Compound; Space group; Method; Result
tetragonal Al2GaSc; P4/mmm; r2SCAN meta-GGA; "phonon-limited resistivity at 300 K along the best direction in r2SCAN 7.22 μΩ cm; ratio of the highest to the lowest resistivity by direction in r2SCAN 1.12; phonon-limited resistivity at 77 K by Ziman's formula 0.79 μΩ cm; rise of the phonon-limited resistivity with temperature at 300 K in r2SCAN 0.39 % per K; Drude lifetime of the electrons at 300 K in r2SCAN 17.3 fs; plasma energy in r2SCAN 6.02 eV"
hexagonal GaCaGe; P6_3/mmc; r2SCAN meta-GGA; "phonon-limited resistivity at 300 K along the best direction in r2SCAN 76.63 μΩ cm; ratio of the highest to the lowest resistivity by direction in r2SCAN 1.85; phonon-limited resistivity at 77 K by Ziman's formula in r2SCAN 21.93 μΩ cm; rise of the phonon-limited resistivity with temperature at 300 K in r2SCAN 0.349 % per K; Drude lifetime of the electrons at 300 K in r2SCAN 8.9 fs; plasma energy in r2SCAN 2.23 eV"
NaRe2O6; Fm-3m; r2SCAN meta-GGA; "phonon-limited resistivity at 300 K along the best direction in r2SCAN 5.12 μΩ cm; ratio of the highest to the lowest resistivity by direction in r2SCAN 1; phonon-limited resistivity at 77 K by Ziman's formula 0.36 μΩ cm; rise of the phonon-limited resistivity with temperature at 300 K in r2SCAN 0.524 % per K; Drude lifetime of the electrons at 300 K in r2SCAN 25.7 fs; plasma energy in r2SCAN 6.10 eV"
cubic SnSc3B; Pm-3m; r2SCAN meta-GGA; "phonon-limited resistivity at 300 K along the best direction in r2SCAN 55.75 μΩ cm; ratio of the highest to the lowest resistivity by direction in r2SCAN 1; phonon-limited resistivity at 77 K by Ziman's formula in r2SCAN 6.12 μΩ cm; rise of the phonon-limited resistivity with temperature at 300 K in r2SCAN 0.42 % per K; Drude lifetime of the electrons at 300 K in r2SCAN 38.0 fs; plasma energy in r2SCAN 1.52 eV"
tetragonal CoYBN; P4/nmm; r2SCAN meta-GGA; "phonon-limited resistivity at 300 K along the best direction in r2SCAN 16.11 μΩ cm; ratio of the highest to the lowest resistivity by direction in r2SCAN 1.29; phonon-limited resistivity at 77 K by Ziman's formula in r2SCAN 1.08 μΩ cm; rise of the phonon-limited resistivity with temperature at 300 K in r2SCAN 0.457 % per K; Drude lifetime of the electrons at 300 K 46.0 fs; plasma energy in r2SCAN 2.47 eV"
tetragonal AuCs2; I4/mmm; r2SCAN meta-GGA; "phonon-limited resistivity at 300 K along the best direction in r2SCAN 36.12 μΩ cm; ratio of the highest to the lowest resistivity by direction in r2SCAN 2.12; phonon-limited resistivity at 77 K by Ziman's formula in r2SCAN 10.91 μΩ cm; rise of the phonon-limited resistivity with temperature at 300 K in r2SCAN 0.335 % per K; Drude lifetime of the electrons at 300 K in r2SCAN 25.3 fs; plasma energy in r2SCAN 2.10 eV"
cubic InCdCa2; Fm-3m; r2SCAN meta-GGA; "phonon-limited resistivity at 300 K along the best direction in r2SCAN 19.47 μΩ cm; ratio of the highest to the lowest resistivity by direction in r2SCAN 1; phonon-limited resistivity at 77 K by Ziman's formula in r2SCAN 4.41 μΩ cm; rise of the phonon-limited resistivity with temperature at 300 K in r2SCAN 0.34 % per K; Drude lifetime of the electrons at 300 K in r2SCAN 8.7 fs; plasma energy in r2SCAN 5.37 eV"
cubic Laves phase yttrium dialuminide; -; r2SCAN meta-GGA; "phonon-limited resistivity at 300 K along the best direction in r2SCAN 28.50 μΩ cm; ratio of the highest to the lowest resistivity by direction in r2SCAN 1; phonon-limited resistivity at 77 K by Ziman's formula in r2SCAN 3.22 μΩ cm; rise of the phonon-limited resistivity with temperature at 300 K in r2SCAN 0.38 % per K; Drude lifetime of the electrons at 300 K 12.4 fs; plasma energy in r2SCAN 3.72 eV"